First-principles data

V2CoNiIr2Al2 (space group P-4m2, tetragonal) by DFT (r2SCAN) => optical absorption per unit volume of a small spherical particle in water between 400 and 700 nm 7.3 μm²/μm³, optical absorption per unit volume of a small spherical particle in water between 700 and 1350 nm 4.9 μm²/μm³
Sr3Ni7B2 (space group R-3m, rhombohedral) by DFT (r2SCAN) => optical absorption per unit volume of a small spherical particle in water between 400 and 700 nm 22 μm²/μm³, optical absorption per unit volume of a small spherical particle in water between 700 and 1350 nm 5.4 μm²/μm³
MoNi5 (space group P-62m, hexagonal) by DFT (r2SCAN) => optical absorption per unit volume of a small spherical particle in water between 400 and 700 nm 8.4 μm²/μm³, optical absorption per unit volume of a small spherical particle in water between 700 and 1350 nm 3.5 μm²/μm³
LuPtGe (space group Pnma, orthorhombic) by DFT (r2SCAN) => optical absorption per unit volume of a small spherical particle in water between 400 and 700 nm 16 μm²/μm³, optical absorption per unit volume of a small spherical particle in water between 700 and 1350 nm 7.6 μm²/μm³
La2Ag4Al5 (space group Immm, orthorhombic) by DFT (r2SCAN) => optical absorption per unit volume of a small spherical particle in water between 400 and 700 nm 15 μm²/μm³, optical absorption per unit volume of a small spherical particle in water between 700 and 1350 nm 4.9 μm²/μm³
BaSb2 (space group P21/m, monoclinic) by r2SCAN+rVV10 => optical absorption per unit volume of a small spherical particle in water between 400 and 700 nm 11 μm²/μm³, optical absorption per unit volume of a small spherical particle in water between 700 and 1350 nm 3.3 μm²/μm³
MnPdAuZn (space group I-4m2) by DFT (r2SCAN) => optical absorption per unit volume of a small spherical particle in water between 400 and 700 nm 20 μm²/μm³, optical absorption per unit volume of a small spherical particle in water between 700 and 1350 nm 5.2 μm²/μm³
Ca6Ir7Al16 (space group Fm-3m, cubic) by DFT (r2SCAN) => optical absorption per unit volume of a small spherical particle in water between 400 and 700 nm 22 μm²/μm³, optical absorption per unit volume of a small spherical particle in water between 700 and 1350 nm 6.4 μm²/μm³
Ba2Au6ZnSi (space group Fm-3m, cubic) by DFT (r2SCAN) => optical absorption per unit volume of a small spherical particle in water between 400 and 700 nm 21 μm²/μm³, optical absorption per unit volume of a small spherical particle in water between 700 and 1350 nm 8.2 μm²/μm³
La2Pd3Si (space group Pmm2, orthorhombic) by DFT (r2SCAN) => optical absorption per unit volume of a small spherical particle in water between 400 and 700 nm 19 μm²/μm³, optical absorption per unit volume of a small spherical particle in water between 700 and 1350 nm 5.8 μm²/μm³
Hf2Pd2Au (space group Cmcm, orthorhombic) by DFT (r2SCAN) => optical absorption per unit volume of a small spherical particle in water between 400 and 700 nm 14 μm²/μm³, optical absorption per unit volume of a small spherical particle in water between 700 and 1350 nm 8.5 μm²/μm³
LaNi6Sn6 (space group Immm) by DFT (r2SCAN) => optical absorption per unit volume of a small spherical particle in water between 400 and 700 nm 13 μm²/μm³, optical absorption per unit volume of a small spherical particle in water between 700 and 1350 nm 5.5 μm²/μm³